Simulation summary

With r2SCAN meta-GGA, we obtain for Cd₂Mg₂SSe₃ (P3m1) a lowest optical phonon at the zone centre (negative if imaginary) of 31.51 cm⁻¹.